First-principles data

r²SCAN run on Al5NAs4 (Cm), point defect F_i⁰, 30-atom cell, μ_i = μ_i(pure element) finished: formation energy = -3.95 eV
GGA-PBEsol run on Pb3CdSnS5 (Cm), neutral H interstitial, 30-atom cell, from the pure elements finished: formation energy = 1.21 eV
SevenNet-l3i5 (machine-learned potential) run on TiTaO4 (P2_1/c), point defect V_Ti⁰, 36-atom cell, μ_i = μ_i(pure element) finished: formation energy = 2.62 eV
GGA-PBEsol run on Ti3GeN (Cmcm), point defect Ge_Ti⁰ (15-fold site), 30-atom cell, μ_i = μ_i(pure element) finished: formation energy = 3.70 eV